Computed values

crystal	symmetry	expt.	theory	G [GPa]	elastic modulus [GPa]	Poisson ratio (ν)	crystallographic density Dx [g/cc]	bulk modulus under hydrostatic loading [GPa]	universal anisotropy index A^U
rhombohedral Sb8S9	R-3m	-	r²SCAN+rVV10	19.8	49.5	0.25	4.85	26.0	2.7
tetragonal Fe2MnSn	I4mm	-	r²SCAN	47.7	125	0.31	8.09	112	0.86
BaInGe	P63/mmc	-	r²SCAN	27.5	67.1	0.22	5.70	38.5	0.46
monoclinic AgPbAsS3	P2_1/c	density 5.822 g/cm³ (marrite, monoclinic, calculated from X-ray cell)	r²SCAN	11.7	31.4	0.34	5.69	30.7	1.1
1:2 ordered perovskite barium zinc tantalum oxide	-	density 7.944 g/cm³ (perovskite, theoretical density from lattice constants)	r²SCAN	73.6	190	0.29	7.92	152	0.61
Y2Zn15Ga2	R-3m	-	r²SCAN	62.8	154	0.22	7.24	92.7	0.04
Ba3Rh2HfO9	P-3m1	-	r²SCAN	84.2	217	0.29	7.80	173	0.06
MgBr2·9H2O	C2/c	-	r²SCAN+rVV10	7.4	19.6	0.32	1.97	16.9	1.1